DFT results

Compound	Symmetry	Functional	Remark	Formation energy referenced to the Fd-3m phases of MgCu₂ and MgAg₂ [meV per atom]
MgCuAg	Imma	PET-OMat-S (machine-learned potential)	doubtful: the cell and its end members may not have kept one structure	23.36
Mg₂Cu₃Ag	R-3m	EAM (force field)	doubtful: the cell and its end members may not have kept one structure	10.98